Task: estimate the r²SCAN result for Pd3Ca2Li (R-3m).
Answer: per-atom electron population of the occupied Pd(4d) states 9.6 and band center ε_4d − E_F of occupied Pd states -2.80 eV